We ran DFT-r2SCAN on SrCaP₂ (P6̄2m) (remark: signs depend on the cell's orientation) and found that its nonlinear optical coefficient d11 is 3.36 pm/V.
We ran r²SCAN + spin-orbit coupling on holes in Ag₂HgSiSeS₃ (Cm) (remark: The undoped crystal's own electrons and holes change the coefficient by 10 μV/K or more up to 10¹⁸ per cm³ at 600 K and up to 10¹⁹ at 900 K, and the second set's often at heavier doping and lower temperature too. Those values, of which some even have their sign reversed, hang on the gap, and on giving electrons and holes the same relaxation time. r2SCAN usually makes a gap too narrow. HSE06 gives these bands a gap of 1.33 eV) and found that its S at carrier concentration 1e+18 cm⁻³ and T = 600 K is 639 μV K⁻¹, its S at carrier concentration 1e+19 cm⁻³ and T = 600 K is 462 μV K⁻¹, its S at carrier concentration 1e+20 cm⁻³ and T = 600 K is 267 μV K⁻¹ and its S at carrier concentration 1e+21 cm⁻³ and T = 600 K is 102 μV K⁻¹.
When Cd2Sn2AsP3 (C2) is calculated with r²SCAN+rVV10, the rms vibrational amplitude of As in the a direction at 298 K is 0.110 Å, the square root of the b-axis mean-square displacement of As at 298 K is 0.104 Å, the √⟨u_c²⟩ of As at 298 K is 0.105 Å, the rms vibrational amplitude of P in the a direction at 298 K is 0.102 Å, the square root of the b-axis mean-square displacement of P at 298 K is 0.104 Å and the √⟨u_c²⟩ of P at 298 K is 0.103 Å.
When CrSbS₃ (Pnma) is calculated with r²SCAN+rVV10, the average phonon frequency of the Cr atoms is 232 cm^-1, the average phonon frequency of the Sb atoms is 107 cm^-1 and the average phonon frequency of the S atoms is 254 cm^-1.
When SbSe2 (C2/m) is calculated with r²SCAN + spin-orbit coupling (remark: The undoped crystal's own electrons and holes change the coefficient by 10 μV/K or more up to 10¹⁹ per cm³ at 900 K, and the second set's often at heavier doping and lower temperature too. Those values hang on the gap, and on giving electrons and holes the same relaxation time. r2SCAN usually makes a gap too narrow. HSE06 gives these bands a gap of 1.14 eV), the σ/τ (undoped, 600 K) is 0.0028 ×10¹⁸ per Ω m s and the σ/τ (undoped, 900 K) is 0.083 ×10¹⁸ per Ω m s.
We ran HSE06 + spin-orbit coupling on AuTe2Cl (Cmcm) and found that its σ/τ (undoped, 300 K) is 21 ×10¹⁸ per Ω m s, its σ/τ (undoped, 600 K) is 24 ×10¹⁸ per Ω m s and its σ/τ (undoped, 900 K) is 29 ×10¹⁸ per Ω m s.
We ran r²SCAN + spin-orbit coupling on holes in TeSe2 (C2) (remark: The undoped crystal's own electrons and holes change the coefficient by 10 μV/K or more up to 10¹⁹ per cm³ at 900 K, and the second set's often at heavier doping and lower temperature too. Those values hang on the gap, and on giving electrons and holes the same relaxation time. r2SCAN usually makes a gap too narrow. HSE06 gives these bands a gap of 1.05 eV) and found that its S at carrier concentration 1e+18 cm⁻³ and T = 600 K is 641 μV K⁻¹, its S at carrier concentration 1e+19 cm⁻³ and T = 600 K is 451 μV K⁻¹, its S at carrier concentration 1e+20 cm⁻³ and T = 600 K is 262 μV K⁻¹ and its S at carrier concentration 1e+21 cm⁻³ and T = 600 K is 96 μV K⁻¹.
When MgCdSe₂ (Pc) (T = 300 K) is calculated with r²SCAN+rVV10, the median phonon mean free path for heat conduction is 41 nm, the median speed of heat-carrying phonons is 1.7 km/s and the thermal-conductivity-weighted median phonon lifetime is 25 ps.
When holes in AgP3O8 (C2/m) is calculated with HSE06 + spin-orbit coupling (remark: The holes are so heavy that they may hop rather than move in bands, which the calculation assumes), the S at carrier concentration 1e+18 cm⁻³ and T = 600 K is 842 μV K⁻¹, the S at carrier concentration 1e+19 cm⁻³ and T = 600 K is 643 μV K⁻¹, the S at carrier concentration 1e+20 cm⁻³ and T = 600 K is 444 μV K⁻¹ and the S at carrier concentration 1e+21 cm⁻³ and T = 600 K is 242 μV K⁻¹.
We ran HSE06 + spin-orbit coupling on BaYAgTe₃ (Cmcm) and found that its intrinsic charge-carrier density (n_i, 600 K) is 6.9e+14 cm^-3 and its intrinsic charge-carrier density (n_i, 900 K) is 4.9e+16 cm^-3.
We ran r²SCAN + spin-orbit coupling on holes in Tl2TeCl6 (Fm-3m) and found that its S at carrier concentration 1e+18 cm⁻³ and T = 600 K is 778 μV K⁻¹, its S at carrier concentration 1e+19 cm⁻³ and T = 600 K is 579 μV K⁻¹, its S at carrier concentration 1e+20 cm⁻³ and T = 600 K is 380 μV K⁻¹ and its S at carrier concentration 1e+21 cm⁻³ and T = 600 K is 176 μV K⁻¹.
When K2PdCl4 (P4/mmm) is calculated with r²SCAN+rVV10, the specific heat at constant volume at 298 K is 0.505 kJ/(kg K).
We ran HSE06 + spin-orbit coupling on holes in BaSr₂GaO₄F (I4/mcm) and found that its maximum power factor per unit relaxation time (PF/τ) at 300 K is 15 ×10¹⁰ W/(m K² s), its maximum power factor per unit relaxation time (PF/τ) at 600 K is 21 ×10¹⁰ W/(m K² s) and its maximum power factor per unit relaxation time (PF/τ) at 900 K is 22 ×10¹⁰ W/(m K² s).
We ran DFT-r2SCAN on Mn₆Si₂B (P6̄2m) and found that its √⟨u_c²⟩ of Mn at 298 K is 0.067 Å, its u_rms of Mn perpendicular to c at 298 K is 0.063 Å, its √⟨u_c²⟩ of Si at 298 K is 0.081 Å, its u_rms of Si perpendicular to c at 298 K is 0.064 Å, its √⟨u_c²⟩ of B at 298 K is 0.066 Å and its u_rms of B perpendicular to c at 298 K is 0.089 Å.
We ran HSE06 + spin-orbit coupling on holes in MgZnSe₂ (Pmn2₁) and found that its maximum power factor per unit relaxation time (PF/τ) at 300 K is 8.6 ×10¹⁰ W/(m K² s), its maximum power factor per unit relaxation time (PF/τ) at 600 K is 23 ×10¹⁰ W/(m K² s) and its maximum power factor per unit relaxation time (PF/τ) at 900 K is 42 ×10¹⁰ W/(m K² s).
We ran r²SCAN + spin-orbit coupling on electrons in As (Cmce) (remark: The undoped crystal's own electrons and holes change the coefficient by 10 μV/K or more up to 10¹⁸ per cm³ at 300 K, up to 10¹⁹ at 600 K and up to 10²⁰ at 900 K, and the second set's often at heavier doping and lower temperature too. Those values hang on the gap, and on giving electrons and holes the same relaxation time. r2SCAN usually makes a gap too narrow. HSE06 gives these bands a gap of 0.28 eV) and found that its S at carrier concentration 1e+18 cm⁻³ and T = 600 K is -63 μV K⁻¹, its S at carrier concentration 1e+19 cm⁻³ and T = 600 K is -128 μV K⁻¹, its S at carrier concentration 1e+20 cm⁻³ and T = 600 K is -123 μV K⁻¹ and its S at carrier concentration 1e+21 cm⁻³ and T = 600 K is -73 μV K⁻¹.